Calculated properties

[BEEF-vdW on rev-vdW-DF2 geometries] clean Cu(100) single-crystal surface, ordered monolayer of the phosphonic acid C12H11O3P (R-PO(OH)2 → RPO3H* + ½ H2, R = biphenyl-4-yl), areal density 3.94 nm⁻², 2-molecule supercell (remark: this kind of calculation missed its lab check; such changes were mostly too negative): coating-induced work function change = -1.54 eV